| Formula | Case | Method | Remark | Energy of the heaped or upright form less the flat-lying form [eV] |
|---|---|---|---|---|
| Au_4/β-Si<sub>3</sub>N<sub>4</sub>(10-10), NH<sub>2</sub> density 4.5 nm⁻², NH density 4.5 nm⁻² | unreacted on the surface | PBEsol | the same calculation in r2SCAN+rVV10 missed its lab check; may include a change of the surface itself | 0.23 |
| a 2-atom Ta cluster on α-cristobalite SiO2(101) with 2.4 OSiMe3 and 2.4 OH per nm² | unreacted with the surface | r²SCAN+rVV10 | this method missed its lab check; may include a change of the surface itself; an atom lies within the surface; rests on an intact structure that is metastable against reacting with the surface; the flat form isn't level | 0.89 |
| a 4-atom In cluster on Ag(111) | unreacted with the surface | RPBE | the same calculation in r2SCAN+rVV10 missed its lab check; a larger cell may hold a lower, longer shape | 0.45 |
| a 2-atom Zn cluster on Co(0001) | unreacted with the surface | r²SCAN+rVV10 | this method missed its lab check | 1.10 |
| Bi_4 on hydroxylated monoclinic HfO<sub>2</sub>(-111), terminal OH density 2.3 nm⁻², bridging OH density 2.3 nm⁻² | unreacted on the surface | PBEsol | the same calculation in r2SCAN+rVV10 missed its lab check; the flat form isn't level | -0.99 |
| 5-atom Mg nucleus on a Ta(110) substrate | unreacted on the surface | r²SCAN+rVV10 | this method missed its lab check | 1.09 |
| a 2-atom Pt cluster on θ-TaN(0001), with a full layer of NH in the places of the next N | unreacted with the surface | RPBE | the same calculation in r2SCAN+rVV10 missed its lab check; another search's cluster is lower in this method; rests on an intact structure that is metastable against reacting with the surface; an idealized termination | -1.02 |
| cluster of 4 Mn atoms on the bare TaC(100) surface | unreacted on the surface | PBEsol | the same calculation in r2SCAN+rVV10 missed its lab check | 1.90 |
| cluster of 5 Re atoms on the bare NiAl(110) surface | unreacted on the surface | RPBE | the same calculation in r2SCAN+rVV10 missed its lab check | -0.42 |
| Ru_6/m-WO<sub>3</sub>(001) (clean surface) | unreacted on the surface | PBEsol | the same calculation in r2SCAN+rVV10 missed its lab check; may include a change of the surface itself; the flat form isn't level | -3.18 |
| 5-atom Fe nucleus on a Cu(100) substrate | unreacted on the surface | r²SCAN+rVV10 | this method missed its lab check | -0.14 |
| a 4-atom Al cluster on bare TiC(100) | unreacted with the surface | r²SCAN+rVV10 | this method missed its lab check | 1.72 |
| Zn_3 on monolayer h-BN | unreacted on the surface | r²SCAN+rVV10 | this method missed its lab check | 0.19 |
| 6-atom Zn cluster on TiN(111) terminated by a complete NH layer at the positions of the next N layer | unreacted on the surface | r²SCAN+rVV10 | this method missed its lab check; an idealized termination | -0.57 |
| a 2-atom Re cluster on bare wurtzite ZnO(10-10) | unreacted with the surface | r²SCAN+rVV10 | this method missed its lab check; rests on an intact structure that is metastable against reacting with the surface | 0.84 |
| cluster of 6 Fe atoms on the bare RuAl(110) surface | unreacted on the surface | r²SCAN+rVV10 | this method missed its lab check; the program warned about an electronic state; the slab's magnetism may be an artefact; its magnetic state differs between methods | 0.96 |
| 5-atom Ta nucleus on a Pt(111) substrate | unreacted on the surface | RPBE | the same calculation in r2SCAN+rVV10 missed its lab check; rests on an intact structure that is metastable against reacting with the surface | 0.38 |
| Mg_2 cluster on the bare WC(0001) surface with W as the outermost layer | unreacted on the surface | r²SCAN+rVV10 | this method missed its lab check; the heaped form may be barely stable, or a saddle | 1.54 |
| a 6-atom Mn cluster on monolayer MoSe2 | unreacted with the surface | HSE06+D3(BJ)//r²SCAN+rVV10 | the same calculation in r2SCAN+rVV10 missed its lab check; the program warned about an electronic state; its magnetic state differs between methods; the flat form isn't level | -0.30 |
| 3-atom zinc cluster supported on monolayer PtSe<sub>2</sub> in the 1T phase | unreacted on the surface | rev-vdW-DF2 | the same calculation in r2SCAN+rVV10 missed its lab check | 0.06 |
| 5-atom Zn nucleus on a Mo(110) substrate | unreacted on the surface | r²SCAN+rVV10 | this method missed its lab check | 0.99 |
| adsorbed Bi2 cluster on fully H-capped 4H-SiC(0001) (one Si–H bond per top-layer Si) | unreacted on the surface | rev-vdW-DF2 | the same calculation in r2SCAN+rVV10 missed its lab check | 0.05 |
| Mg cluster of 3 atoms on the Si(111) surface, each top Si site bearing a single CH<sub>3</sub> | unreacted on the surface | PBEsol | the same calculation in r2SCAN+rVV10 missed its lab check | 0.10 |
| cluster of 4 Re atoms on the bare GaN(10-10) surface | unreacted on the surface | r²SCAN+rVV10 | this method missed its lab check | 0.79 |
| cluster of 5 Bi atoms on the bare MgO(100) surface | unreacted on the surface | rev-vdW-DF2 | the same calculation in r2SCAN+rVV10 missed its lab check; the flat form isn't level | -0.65 |
| a 4-atom In cluster on Ir(111) | unreacted with the surface | r²SCAN+rVV10 | this method missed its lab check; a larger cell may hold a lower, longer shape | 1.16 |
| cluster of 2 Al atoms on the bare RuO<sub>2</sub>(110) surface | unreacted on the surface | RPBE | the same calculation in r2SCAN+rVV10 missed its lab check; rests on an intact structure that is metastable against reacting with the surface; the slab's magnetism may be an artefact; the heaped form may be barely stable, or a saddle | 2.75 |
| Bi6/MoS<sub>2</sub> monolayer, freestanding, with 1 in 16 top S atoms vacant | unreacted on the surface | PBEsol | the same calculation in r2SCAN+rVV10 missed its lab check; only one of the forms has an atom in the vacancy; the flat form isn't level | -3.59 |
| 6-atom bismuth cluster supported on clean CoSi<sub>2</sub>(111) with Si-Co-Si trilayer termination | unreacted on the surface | RPBE | the same calculation in r2SCAN+rVV10 missed its lab check; a larger cell may hold a lower, longer shape | 1.58 |
| 6-atom Re cluster on bare C54-TiSi<sub>2</sub>(001) | unreacted on the surface | PBEsol | the same calculation in r2SCAN+rVV10 missed its lab check; rests on an intact structure that is metastable against reacting with the surface; the thin slab distorts; the surface is metastable, as it has a lower form | 0.09 |
| a 3-atom Mg cluster on bare AlN(10-10) | unreacted with the surface | PBEsol | the same calculation in r2SCAN+rVV10 missed its lab check | 0.17 |
| a 5-atom Sb cluster on bare rutile TiO2(110) | unreacted with the surface | PBEsol | the same calculation in r2SCAN+rVV10 missed its lab check; depends on the slab's thickness | -0.91 |